Mo₅Ge₃(110)/SrSn(010) stack by r²SCAN+rVV10 → work of separation W_sep 1.58 J/m^2, shortest interfacial contact distance 2.83 Å, ΔΦ (Mo₅Ge₃ relative to SrSn) 2.35 eV
TiAl(110)/InGaN₂(100) [wurtzite (11-20)] stack by r²SCAN+rVV10 (remark: this method failed a lab check: work of separation) → work of separation W_sep 3.39 J/m^2
LuRh₂(110)/LaCrO₃(001) stack by r²SCAN+rVV10 (remark: this method failed a lab check: work of separation) → work of separation W_sep 3.09 J/m^2
XeF₄(10-2)/WS₂(0001) stack by r²SCAN+rVV10 → work of separation W_sep 0.170 J/m^2, shortest interfacial contact distance 3.00 Å, interfacial dipole energy 0.247 eV
VTc(110)/GaP(110) stack by r²SCAN+rVV10 (remark: this method failed a lab check: work of separation) → work of separation W_sep 3.17 J/m^2
ZrB₁₂(110)/cubic HfO₂(110) stack by r²SCAN+rVV10 (remark: this method failed a lab check: work of separation) → work of separation W_sep 2.59 J/m^2
Pm-3m ErMg(110) on I-42d CuAlTe2(110) by r²SCAN+rVV10 (remark: this method failed a lab check: work of separation) → work of separation W_sep 1.55 J/m^2
Fe₃Si(111)/TiSi₂(001) [Fddd] stack by r²SCAN+rVV10 → work of separation W_sep 4.09 J/m^2, shortest interfacial contact distance 2.24 Å, ΔΦ (Fe₃Si relative to TiSi₂) 0.0553 eV
Pt(111)/SrMg(111) stack, fit 4 by r²SCAN+rVV10 → work of separation W_sep 3.50 J/m^2, shortest interfacial contact distance 2.52 Å, ΔΦ (Pt relative to SrMg) 2.75 eV
F-43m ZnS(110) on F-43m ZnTe(110) by r²SCAN+rVV10 → work of separation W_sep 0.166 J/m^2, shortest interfacial contact distance 3.53 Å, interfacial dipole energy 0.0315 eV
I41/amd YSi2(101) on Pna21 MgSiN2(100) by r²SCAN+rVV10 (remark: this method failed a lab check: work of separation) → work of separation W_sep 1.88 J/m^2
SrS(100)/BaSnO₃(110) stack, fit 4 by r²SCAN+rVV10 → work of separation W_sep 0.787 J/m^2, shortest interfacial contact distance 2.37 Å, interfacial dipole energy -0.327 eV
TaO₂(110)/Mg₂PN₃(100) stack by r²SCAN+rVV10 (remark: this method failed a lab check: work of separation) → work of separation W_sep 1.10 J/m^2
P63/mmc WS2(0001) on I-42m Cu2ZnGeSe4(101) by r²SCAN+rVV10 → work of separation W_sep 0.240 J/m^2, shortest interfacial contact distance 3.32 Å, interfacial dipole energy 0.0278 eV
Tm₂O₂S(01-11)/InTaO₄(010) stack by r²SCAN+rVV10 → work of separation W_sep 1.24 J/m^2, shortest interfacial contact distance 2.17 Å, interfacial dipole energy 0.228 eV
Cs₂TeBr₆(111)/hexagonal MoTe₂(0001) stack by r²SCAN+rVV10 → work of separation W_sep 0.247 J/m^2, shortest interfacial contact distance 3.77 Å, interfacial dipole energy -0.160 eV
Fd-3m YPt2(100) on Fm-3m Au(100), fit 3 by r²SCAN+rVV10 → work of separation W_sep 3.27 J/m^2, shortest interfacial contact distance 2.74 Å, ΔΦ (YPt₂ relative to Au) -2.05 eV
Y₂C₃(100)/LaZn(100) stack by r²SCAN+rVV10 → work of separation W_sep 2.16 J/m^2, shortest interfacial contact distance 2.50 Å, ΔΦ (Y₂C₃ relative to LaZn) 0.741 eV
hexagonal CdS(10-10)/HgCdTe₂(001) [zincblende (100)] stack by r²SCAN+rVV10 → work of separation W_sep 0.372 J/m^2, shortest interfacial contact distance 2.68 Å, interfacial dipole energy 0.660 eV
Ag₃PS₄(010)/Cu₃PSe₄(010) stack by r²SCAN+rVV10 → work of separation W_sep 0.718 J/m^2, shortest interfacial contact distance 2.27 Å, interfacial dipole energy 0.0480 eV
bilayer PtTe₂ by r²SCAN+rVV10 (remark: this method failed a lab check: work of separation) → ideal work of separation 0.385 J/m^2
Au(111)/FeSi(110) stack, fit 4 by r²SCAN+rVV10 (remark: this method failed a lab check: work of separation) → work of separation W_sep 2.67 J/m^2
W₂C(010)/SnS(100) stack by r²SCAN+rVV10 (remark: this method failed a lab check: work of separation) → work of separation W_sep 1.86 J/m^2
LaSb(100)/ZrIr₃(100) stack by r²SCAN+rVV10 → work of separation W_sep 2.87 J/m^2, shortest interfacial contact distance 2.64 Å, ΔΦ (LaSb relative to ZrIr₃) -1.41 eV
Ho₂O₃(110)/CaF₂(110) stack by r²SCAN+rVV10 → work of separation W_sep 2.04 J/m^2, shortest interfacial contact distance 2.22 Å, interfacial dipole energy 0.551 eV
LiI(110)/Ca₃BiN(110) stack by r²SCAN+rVV10 → work of separation W_sep 0.610 J/m^2, shortest interfacial contact distance 1.99 Å, interfacial dipole energy 0.859 eV
Fm-3m NdSb(100) on P2/c InNbO4(010) by r²SCAN+rVV10 (remark: this method failed a lab check: work of separation) → work of separation W_sep 1.02 J/m^2
Y₆WO₁₂(10-11)/CuGaS₂(110) stack by r²SCAN+rVV10 → work of separation W_sep 1.27 J/m^2, shortest interfacial contact distance 1.84 Å, interfacial dipole energy -2.86 eV
P21/c La2Si2O7(011) on Pnma CaTiO3(001) by r²SCAN+rVV10 → work of separation W_sep 0.999 J/m^2, shortest interfacial contact distance 2.05 Å, interfacial dipole energy -2.14 eV
Sn(100) coating on rhombohedral trifluoride-type AlF₃(10−10) by r²SCAN+rVV10 (remark: this method failed a lab check: a work of adhesion's change between two substrates) → work of separation W_sep 0.150 J/m^2, work of adhesion (capped at twice the metal surface energy) 0.148 J/m^2, Young's contact angle 139 deg
TiN(100)/BaGeO₃(001) stack by r²SCAN+rVV10 (remark: this method failed a lab check: work of separation) → work of separation W_sep 0.733 J/m^2
NdOCl(001)/BaSnO₃(100) stack by r²SCAN+rVV10 → work of separation W_sep 0.623 J/m^2, shortest interfacial contact distance 2.69 Å, interfacial dipole energy -0.880 eV